Calculated properties

Q: What does r2SCAN+rVV10 give for Cs2NbCl2F4 (space group C2/m)?
A: The hole effective mass along a* is 14 m_0, the hole effective mass along the c axis is 36 m_0 and the hole effective mass along the b axis is 47 m_0.

Q: What does r²SCAN give for Eu1 Ga3 La1 O7 (space group Cmm2)?
A: The site-projected magnetic moment of Eu is 6.71 μ_B.

Task: estimate the HSE result for O2 Pt1 Rb4 (space group R-3m).
Answer: calculated minimum direct energy gap 2.27 eV, calculated band gap including spin-orbit coupling 2.03 eV and calculated SOC-corrected minimum direct gap 2.06 eV

Q: What does r²SCAN give for CoRu4Al5 (space group P4/mmm)?
A: The ρλ product along the least favorable axis is 13.5 ×10⁻¹⁶ Ω m².

Q: What does r²SCAN give for Pd3ZnSb8 (space group R-3)?
A: The ε2 at 0.5 eV excluding the intraband (Drude) term is 51, the ε2 at 0.75 eV excluding the intraband (Drude) term is 39, the ε2 at 1 eV excluding the intraband (Drude) term is 43, the ε2 at 1.25 eV excluding the intraband (Drude) term is 41, the ε2 at 1.5 eV excluding the intraband (Drude) term is 37 and the ε2 at 2 eV excluding the intraband (Drude) term is 33.

Task: estimate the r²SCAN result for Ir1 Mo1 Rh2 (space group Amm2).
Answer: average Bader charge of Mo 1.10 e, average Bader charge of Rh -0.28 e and average Bader charge of Ir -0.54 e

Task: estimate the r²SCAN result for La3AsO7 (space group Cmcm).
Answer: average volume of lanthanum atoms by Bader partitioning 18.3 Å3, average volume of arsenic atoms by Bader partitioning 6.7 Å3 and average volume of oxygen atoms by Bader partitioning 14.0 Å3

Q: What does r2SCAN+U give for Cu2 Mn1 O4 (space group I41/amd)?
A: The E_hull is 165 meV atom⁻¹ and the density is 5.12 g/cm3.